First-principles data

LAK on r2SCAN geometries run on a-InGaZnO₄ (low density, 5.24 g/cc), In atom (bonded to 6 O; 3.94 Å from the defect) at an O vacancy with one H 2.5 Å away (charge -1; as H on metal; the missing O was bonded to 1 In and 2 Zn; the metals nearest to the vacant site are Zn at 1.2 Å, In at 1.9 Å, Zn at 2.8 Å, Ga at 3.1 Å and Ga at 3.4 Å) (remark: such values missed their lab check, which had only other elements; a learned potential made the glass; metals trap two of the electrons, and in HSE06 such forms are almost never as stable as charge +1) finished: C_Q (e²qQ/h) of ¹¹⁵In = -332 MHz
ωB97X-D3(BJ) run on bimolecular gas-phase insertion step SiF₂ + Si(CH₃)₄ → CH₃Si(CH₃)₂SiF₂CH₃ finished: d(Si–C) of the broken bond in the product = 3.57 Å, MBO of the broken Si–C bond in the product = 0.00, Si-Si distance (new bond in the product) = 2.33 Å, Si-Si Mayer bond order (new bond in the product) = 0.90, newly formed Si–C bond distance in the product = 1.85 Å, MBO of the newly formed Si–C bond in the product = 1.13
r2SCAN with half a core hole run on amorphous InGaZnO_x (In/Ga/Zn molar ratio 2/1/3), O atom (neighbours Zn at 2.00 Å (which has 4 O), In at 2.12 Å (5 O), In at 2.20 Å (4 O), Zn at 2.27 Å (5 O); 2.88 Å from the defect) at an O vacancy (charge 0; the missing O was bonded to 3 In and 1 Zn; nearest metals Zn at 1.9 Å, In at 1.9 Å, In at 2.1 Å, In at 2.3 Å and Ga at 3.3 Å), 1 eV smearing, energy calibration from the experimental ZnO peak position (remark: such values missed their lab check; a learned potential made the glass) finished: O K-edge XANES onset energy at σ = 0.25 Mb = 530.27 eV, O K-edge XAS centroid (528–548 eV) = 538.16 eV, O K-edge XAS peak position (1st of 5 peaks) = 531.3 eV, O K-edge NEXAFS peak energy (2nd peak out of 5) = 533.8 eV, position of the 3rd of 5 oxygen K-edge X-ray absorption peaks = 537.2 eV, energy of the 4th of 5 peaks in the oxygen K-edge X-ray absorption spectrum = 539.2 eV
DFT (r2SCAN) run on 4H-SiC in P6₃mc, hexagonal, v_Si–Ge_Si complex, hh configuration (hexagonal Si site + hexagonal Si site), total magnetic moment 3 μB for q = -1 and 2 μB for q = -2, metastable configuration for q = -2 (remark: the spin is unsure; the pair isn't bound at some charges; this method missed its lab check) finished: double acceptor level (−/2−) above Ev = 2.06 eV, double acceptor level (−/2−) below Ec = 0.55 eV
DFT (r2SCAN) run on Y in P6₃/mmc, hexagonal, cleavage along the (112̄0) plane, fracture between adjacent planes of atoms initially 1.84 Å apart (remark: not checked against measurements; a lower, probably false magnetic state was set aside) finished: relaxed cleavage energy (sum over both faces, 1×1 cell) = 2.18 J/m2, unrelaxed work of separation (both surfaces combined) = 2.24 J/m2, theoretical cohesive strength for rigid-block separation = 9.26 GPa, separation δ at maximum traction = 0.9 Å, unrelaxed cleavage energy per broken bond = 0.42 eV
PBEsol on r2SCAN geometries run on molybdenum phosphide (MoP) in P6̄m2, hexagonal, Rh_P (remark: not checked against measurements) finished: defect formation energy of dissolved Rh, chemical potentials fixed by bulk Rh and bulk P = 3.71 eV
binary-encounter-Bethe (BEB) theory on Hartree-Fock orbitals with an ωB97M-V threshold run on gaseous Ti(NH2)2(NMe2), name: diamido(dimethylamido)titanium (remark: not checked against measurements) finished: electron-impact ionization rate constant (Maxwellian EEDF, Te = 2 eV) = 7.5e-16 m³/s, electron-impact ionization rate constant (Maxwellian EEDF, Te = 3 eV) = 4.5e-15 m³/s
r2SCAN+rVV10 run on isolated slab with 12 metal-atom layers built from bulk ferroelectric Pca21 Hf₀.₅Zr₀.₅O₂ in the (011) orientation, clean slab, c as the polar axis, Hf layers alternating with Zr layers (remark: not checked against measurements; it may have no barrier to the lower form; only metastable) finished: mean cation–anion bond length in cation layer 7 (numbered from the positively polarized face) = 2.128 Å, mean cation–anion bond length in cation layer 8 (numbered from the positively polarized face) = 2.125 Å, mean cation–anion bond length in cation layer 9 (numbered from the positively polarized face) = 2.125 Å, mean cation–anion bond length in cation layer 10 (numbered from the positively polarized face) = 2.126 Å, mean cation–anion bond length in cation layer 11 (numbered from the positively polarized face) = 2.132 Å, mean cation–anion bond length in cation layer 12 (numbered from the positively polarized face) = 2.082 Å
LAK on r2SCAN geometries run on amorphous InGaZnO_x (In/Ga/Zn molar ratio 2/1/2), Zn atom (neighbours O at 1.90, 1.92 and 1.94 Å; nearest metal Zn at 2.77 Å; 2.52 Å from the defect) at an O vacancy (charge +2; the missing O was bonded to 2 In and 1 Zn; nearest metals In at 2.2 Å, In at 2.3 Å, Zn at 2.5 Å, Zn at 2.9 Å and Ga at 3.5 Å) (remark: such values missed their lab check; a learned potential made the glass) finished: ⁶⁷Zn NQCC (C_Q) = 52.6 MHz, quadrupole asymmetry parameter η = 0.12
RPBE on r2SCAN geometries run on molybdenum carbide (MoC) in P6̄m2, hexagonal, Ir_C (remark: not checked against measurements; may not be converged with the cell's size) finished: dissolution energy of Ir with bulk Ir and diamond as reference states = 6.56 eV
RPBE run on GeTe in R3m, rhombohedral, polar rhombohedral structure, uniaxial tension along [21̄1̄3], other stresses relaxed finished: true stress σ at a tensile strain of 1% = 0.17 GPa, true stress σ at a tensile strain of 2.5% = 0.40 GPa, true stress σ at a tensile strain of 5% = 0.61 GPa, true stress σ at a tensile strain of 6.2% = 0.68 GPa, true stress σ at a tensile strain of 7.5% = 0.72 GPa, true stress σ at a tensile strain of 8.7% = 0.72 GPa
r2SCAN+rVV10 run on a shorted capacitor of polar (Pca21) Hf0.5Zr0.5O2 (001) between Mo(110) electrodes, 8 cation planes thick, ordered alloy, bcc Mo strained to fit the film, abrupt single-domain model, polarization counted from cubic fluorite, with Mg in place of all the outermost cations and 1 O removed for each outermost cation at its top interface, polarized away from the top interface, planes counted from the interface that the polarization points away from (remark: not checked against measurements; the film became distorted at an interface) finished: LDOS at EF (cation plane 7) = 0.0076 per eV per cation, LDOS at EF (cation plane 8) = 0.17 per eV per cation
r2SCAN+rVV10 run on TiN(111) slab capped by a complete layer of NH in place of the next N plane, F atom (in F4S, which has no bond to the surface; bonded to S; accepting an H bond from N; one of 2 alike) of reacted SF6 (split into F4S (with no bond to the surface) and 2 × F (on Ti)), θ = 1.08 nm⁻² (remark: an idealized termination; other products may be lower) finished: bond distance R(F–S) = 1.78 Å, H···acceptor distance of the hydrogen bond accepted from N = 1.97 Å, height along the surface normal, measured from the adsorbate-free slab's topmost heavy atom = 2.7 Å
HSE06 ΔSCF run on HfO₂/SiO₂ on Si₀.₇₅Ge₀.₂₅(001) pseudomorphically strained to Si, added N atom (bonded to 3 Si at 1.81 to 1.84 Å; 2.6 Å into the Si0.75Ge0.25 from the Si0.75Ge0.25/SiO2 interface at the channel's upper face) at N on Si's site with added H (charge 0; 3.2 Å into the Si0.75Ge0.25 from the Si0.75Ge0.25/SiO2 interface at the channel's upper face) in a stack (remark: atoms' shifts narrowly missed their lab check; one small model of the interface; the alloy is an ordered stand-in) finished: N 1s core-level energy below the Si₀.₇₅Ge₀.₂₅ valence band maximum, with one-point calibration to experiment = 397.48 eV
DFT (r2SCAN) run on amorphous InGaZnO_x (In/Ga/Zn molar ratio 4/1/1), Zn atom (bonded to 5 O; 3.37 Å from the defect) at interstitial H (charge +1; as a hydroxyl; nearest metals Zn at 2.5 Å, In at 2.6 Å, In at 2.6 Å, In at 3.3 Å and Zn at 3.4 Å) (remark: not checked against measurements; a learned potential made the glass; without the cell's charged background, about 0.2 eV higher per unit of positive charge; with the core hole its sign may differ) finished: Zn 1s binding energy shift without final-state effects, relative to the Zn average in the defect-free film = -0.34 eV, initial-state contribution to the Zn 1s binding energy shift, referenced to the same atom with no defect present = -0.01 eV
DFT (PBEsol) run on planar-constrained hexagonal h-Al₀.₇₅Sc₀.₂₅N doped with Si on 6.25% of cation sites and charge-balanced by 2.08% cation vacancies, in-plane lattice fixed to that of wurtzite (0001) at +1% biaxial strain, one Al₃₂Sc₁₂Si₃N₄₈ special quasirandom structure (remark: not checked against measurements) finished: relative energy with respect to the wurtzite film = 186.0 meV per formula unit